Computed values

Q: What does PBE+U give for trigonal Li2Mn3O8Sb (P31c)?
A: The volume is 11 Å³ per atom.

Q: What does PET-OMat-S (machine-learned potential) give for orthorhombic ordered NaCl0.6Br0.4 (Immm)?
A: The shear modulus (Hill average) is 12.96 GPa, the Young's modulus (Hill average) is 32.45 GPa, the Poisson's ratio (Hill average) is 0.252, the longitudinal speed of sound in a polycrystal is 3.920 km/s, the transverse speed of sound in a polycrystal is 2.257 km/s and the elastic Debye temperature is 255.6 K.

Task: estimate the DFT (r2SCAN) result for Sr4ZrTi3O12 (Pmmm).
Answer: hole mass (harmonic mean over directions) 1.300 m_e

Task: estimate the DFT (PBEsol) result for rutile MoO2 (P4_2/mnm).
Answer: magnetic moment 0.6 μB per atom

Task: estimate the WC result for tetragonal InNaO (P4/mmm).
Answer: density of states within about 0.2 eV of the Fermi level 0.226 states/eV per atom

Task: estimate the DFT (r2SCAN) result for AgCd2CCl (P4/mmm) (+0.75% shear strain between [100] and [001]).
Answer: theoretical smallest direct gap 1.033 eV

Task: estimate the r2SCAN+rVV10 result for alpha-Hg2MoO4 (C2/c) (+1.6% uniaxial strain along [001]).
Answer: hole mass (harmonic mean over directions) 0.566 m_e, energy relative to the unstrained cell 0.746 meV/atom and uniaxial stress, positive in tension 1.043 GPa

Q: What does DFT-LDA give for monoclinic AlGaIn3N8Y3 (Cm) (+2.4% uniaxial deformation along [001], cell otherwise fixed)?
A: The mean distance to the nearest neighbour is 2.221 Å, the shortest distance from Al to its first shell of neighbours is 2.005 Å and the longest distance from Al to its first shell of neighbours is 2.618 Å.

Q: What does PET-OMAD-S (machine-learned potential) give for Si2NbTa2C5 (Imm2) (remark: without LO-TO splitting)?
A: The highest zone-center phonon is 743 cm⁻¹.

Q: What does DFT (r2SCAN) give for tetragonal AlBN2 (P-4m2) (+1% (100) biaxial strain)?
A: The theoretical smallest direct gap is 3.596 eV.

Task: estimate the DFT (PBE) result for a 2D form of GeSSe (fixed SnSSe cell) (remark: doubtful).
Answer: ionization energy 6.3 eV

Task: estimate the DFT (PBE) result for monoclinic ordered PtPdSi1.5Ge0.5 (Pm).
Answer: volume 16 Å³ per atom

Q: What does PET-OMAD-S (machine-learned potential) give for trigonal Ag2Li (P-3m1)?
A: The lowest optical phonon at the zone centre (negative if imaginary) is 59.49 cm⁻¹.

Q: What does PET-OMat-S (machine-learned potential) give for cubic CsI3Sn?
A: The formation energy is -1.1 eV per atom.

Task: estimate the PET-OMAD-S (machine-learned potential) result for TaVN2 (Pmm2) (remark: without LO-TO splitting).
Answer: highest zone-center phonon 624 cm⁻¹

Task: estimate the DFT (PBE) result for SrAl2TiO6 (Imm2) (-2% biaxial strain in the (010) plane).
Answer: theoretical smallest direct gap 2.171 eV

Q: What does PET-OMat-S (machine-learned potential) give for tetragonal HfS4Sn (P-4m2)?
A: The volume is 22 Å³ per atom.

Task: estimate the DFT (PBE) result for orthorhombic ordered Si0.5Ge0.5 (Pmm2) (+1.6% (001) biaxial strain).
Answer: volume 22 Å³ per atom

Q: What does DFT (PBE) give for trigonal CSiSn2 (P3m1)?
A: The density of states within about 0.2 eV of the Fermi level is 0.169 states/eV per atom and the mean Fermi velocity is 3.426 10⁵ m/s.

Task: estimate the GW (G0W0@LDA) result for cubic CaHfO3.
Answer: theoretical band gap 5.6 eV

Task: estimate the DFT (PBE) result for hcp Tc.
Answer: density of states within about 0.2 eV of the Fermi level 1.013 states/eV per atom, shear modulus (Hill average) 141.4 GPa, Young's modulus (Hill average) 366.9 GPa, energy relative to the fcc structure -70.38 meV/atom, Poisson's ratio (Hill average) 0.298 and longitudinal speed of sound in a polycrystal 6.594 km/s
When it is measured, the shear modulus is 123 GPa (hcp, polycrystal, 298 K), the Young's modulus is 318 GPa (hcp, polycrystal, 298 K), the Poisson's ratio is 0.31 (hcp) and the longitudinal speed of sound is 6220 m/s (hcp, polycrystal, 298 K).

Q: What does DFT (r2SCAN) give for rhombohedral BiGePd6 (R-3m) (-1.5% (0001) biaxial strain)?
A: The volume is 16 Å³ per atom.

Task: estimate the DFT (PBEsol) result for alpha-CoNaO2.
Answer: lowest optical phonon at the zone centre (negative if imaginary) 198.8 cm⁻¹

Q: What does DFT (PBEsol) give for trigonal ordered In0.5Ga0.5Sb (P3m1)?
A: The elastic constant C44 is 19.46 GPa, the Poisson's ratio (Hill average) is 0.283, the Vickers hardness (empirical estimate) is 3.518 GPa, the longitudinal speed of sound in a polycrystal is 3.696 km/s, the transverse speed of sound in a polycrystal is 2.034 km/s and the elastic Debye temperature is 213.6 K.